Calculated properties

Crystal, System, Theory, Spin density integrated over the atom's Voronoi cell [electrons]
Si-I, "Ruᵢ, charge 0, spin 1, about Td symmetry, nucleus: Si with 4 Si at 2.35 to 2.39 Å and 1 Ru at 2.74 Å, 2.74 Å from the atom with the most spin, mean of 6 alike", PBEsol on HSE06 geometries, 0.024